Simulation summary

| Crystal | System | Theory | Remark | Result |
|---|---|---|---|---|
| amorphous indium gallium zinc oxide with an atomic ratio of In:Ga:Zn = 2:1:1 | In atom (with a share of the trapped electrons; neighbours O at 2.09, 2.20, 2.21 and 2.30 Å; nearest metal In at 2.90 Å; 2.8 Å from the defect) at an O vacancy holding one H (charge -1; as H on metal; the missing O was bonded to 3 In and 1 Zn; nearest metals Zn at 1.9 Å, In at 2.2 Å, In at 2.2 Å, In at 2.8 Å and Zn at 3.5 Å) | LAK ΔSCF on r2SCAN geometries | not checked against measurements; a learned potential made the glass; it may ionize in a larger cell; metals trap two of the electrons, and in HSE06 such forms are almost never as stable as charge +1; without the cell's charged background, about 0.2 eV higher per unit of positive charge | In 3d XPS binding energy shift vs. the mean over In atoms in the defect-free film -0.15 eV |
| cubic indium(III) oxide | H_i-Si_In associate, charge +2, on the In site with 6 O at 2.13 to 2.23 Å, atom: In with 6 O at 2.08 to 2.57 Å, 3.8 Å from the defect | r2SCAN ΔSCF | such values missed their lab check, which had only other elements | In 3d core-level shift relative to the same site in the perfect crystal 0.89 eV; In 3d binding energy minus its site-averaged value in the defect-free lattice 0.90 eV; In 3d BE shift due to initial-state effects, relative to the same lattice site in the pristine bulk 0.91 eV; final-state contribution to the In 3d core-level shift relative to the same site in the perfect crystal -0.02 eV |
| a-InGaZnO4 | In atom (with a share of the trapped electrons; neighbours O at 2.11, 2.18, 2.49 and 2.52 Å; nearest metal Ga at 2.72 Å; 3.25 Å from the defect) at interstitial H (charge -1; as a hydroxyl; nearest metals Ga at 2.6 Å, Zn at 2.6 Å, Zn at 2.7 Å, In at 3.0 Å and Ga at 3.2 Å) | r2SCAN ΔSCF | not checked against measurements; a learned potential made the glass; it may ionize in a larger cell; metals trap two of the electrons, and in HSE06 such forms are almost never as stable as charge +1; includes a lasting rearrangement of the glass; without the cell's charged background, about 0.2 eV higher per unit of positive charge | In 3d XPS binding energy shift vs. the mean over In atoms in the defect-free film -0.75 eV |
| amorphous In-Ga-Zn oxide (In:Ga:Zn = 3:1:1) | In atom (neighbours O at 2.18, 2.19, 2.21, 2.23 and 2.34 Å; H at 1.86 Å; nearest metal Zn at 3.02 Å; 1.86 Å from the defect) at interstitial H (charge -1; as H on metal; nearest metals In at 1.9 Å, In at 2.1 Å, In at 2.9 Å, In at 3.2 Å and In at 3.7 Å) | LAK ΔSCF on r2SCAN geometries | not checked against measurements; a learned potential made the glass; usually not the lowest form at this charge; includes a lasting rearrangement of the glass; without the cell's charged background, about 0.2 eV higher per unit of positive charge | In 3d XPS binding energy shift vs. the mean over In atoms in the defect-free film -0.04 eV |